First-principles data

According to r²SCAN with a full core hole, the O atom (of those within 4 Å) whose 1s level changes most at an O vacancy (charge 0) in amorphous gallium zinc oxide with an atomic Ga:Zn ratio of 1:5 (remark: such values missed their lab check; a learned potential made the glass; some sites include a lasting rearrangement of the glass) has a mean O K-edge center-of-mass shift with respect to the defect-free structure at the same site, 3 sites bonded to 3 Zn of 0.09 eV and a mean O K-edge center-of-mass shift with respect to the defect-free structure at the same site, 9 sites bonded to 4 Zn of 0.05 eV.
At the r²SCAN with half a core hole level, the O atom (of those within 4 Å) whose 1s level changes most at an O vacancy (charge +2) in amorphous In-Ga-Zn oxide (In:Ga:Zn = 3:2:1) (remark: such values missed their lab check; a learned potential made the glass; some sites aren't minima in HSE06; some sites include a lasting rearrangement of the glass) shows a site-averaged oxygen K-edge X-ray absorption centroid shift (36 sites, each referenced to the same atom without the defect) of -0.14 eV, a change in centroid energy of an atom's O K-edge absorption on introducing the defect, lowest of 36 sites of -0.87 eV, a shift in the center of gravity of the O K-edge absorption spectrum relative to the same atom in the defect-free structure, highest value among 36 sites of 0.47 eV, a 1σ spread in the O K-edge centroid shift across 36 sites of 0.24 eV, an O K-edge absorption centroid shift relative to the same atom without the defect, averaged over the 4 sites coordinated by 2 In and 1 Ga of -0.11 eV and a shift of the O K-edge absorption centroid relative to the same atom without the defect, mean over the 5 sites bonded to 2 In, 1 Ga and 1 Zn of -0.13 eV.
According to r²SCAN with half a core hole, a hydroxyl's O at interstitial H (charge +1) in Ga₂O₃ with an amorphous structure (remark: such values missed their lab check; a learned potential made the glass; some sites include a lasting rearrangement of the glass) has a site-averaged oxygen K-edge X-ray absorption centroid shift (31 sites, each referenced to the same atom without the defect) of 1.25 eV, a change in centroid energy of an atom's O K-edge absorption on introducing the defect, lowest of 31 sites of 0.74 eV, a shift in the center of gravity of the O K-edge absorption spectrum relative to the same atom in the defect-free structure, highest value among 31 sites of 1.80 eV, a 1σ spread in the O K-edge centroid shift across 31 sites of 0.31 eV, a mean O K-edge center-of-mass shift with respect to the defect-free structure at the same site, 26 sites bonded to 2 Ga of 1.31 eV and a mean O K-edge center-of-mass shift with respect to the defect-free structure at the same site, 5 sites bonded to 3 Ga of 0.91 eV.
At the r²SCAN with a full core hole level, the O atom (of those within 4 Å) whose 1s level changes most at an O vacancy (charge +2) in amorphous In-Ga-Zn oxide (In:Ga:Zn = 5:1:3) (remark: such values missed their lab check; a learned potential made the glass; some sites aren't minima in HSE06; some sites include a lasting rearrangement of the glass) shows a site-averaged oxygen K-edge X-ray absorption centroid shift (27 sites, each referenced to the same atom without the defect) of 0.02 eV, a change in centroid energy of an atom's O K-edge absorption on introducing the defect, lowest of 27 sites of -0.45 eV, a shift in the center of gravity of the O K-edge absorption spectrum relative to the same atom in the defect-free structure, highest value among 27 sites of 0.60 eV, a 1σ spread in the O K-edge centroid shift across 27 sites of 0.25 eV, an O K-edge absorption centroid shift relative to the same atom without the defect, averaged over the 6 sites coordinated by 2 In and 2 Zn of 0.04 eV and an O K-edge absorption centroid shift relative to the same atom without the defect, averaged over the 5 sites coordinated by 3 In and 1 Zn of -0.09 eV.